Calculated properties

CH3NCH2 adspecies on the Si termination of tetragonal MoSi2(112) / detailed balance with unit sticking on rev-vdW-DF2 (remark: this method missed its lab check on binding energies) / log10 of the thermal desorption rate constant k_des in s⁻¹ at 200 °C: 1.2 / log10 of the thermal desorption rate constant k_des in s⁻¹ at 300 °C: 4.1 / log10 of the thermal desorption rate constant k_des in s⁻¹ at 400 °C: 6.1
rock salt Al0.75Sc0.25N with Lu on 4.17% of the cation sites, stress-free, one quasi-random Al34Sc12Lu2N48 cell / r2SCAN+rVV10 (remark: the same calculation in HSE06 missed its lab check) / computed band gap E_g (counting any defect levels): 1.8 eV